Simulation summary

When Li$_{2}$ZnSnS$_{4}$ (I$\bar{4}$2m, no. 121) is calculated with optB88-vdW (remark: doubtful: it includes the strain energy of another functional's geometry), the structural energy difference relative to the I$\bar{4}$ form is 7.65 meV/atom.
We ran DFT-LDA on LiH$_{2}$N (Fddd, no. 70) (remark: doubtful: it includes the strain energy of another functional's geometry) and found that its structural energy difference relative to the I$\bar{4}$ form is 0.35 meV/atom.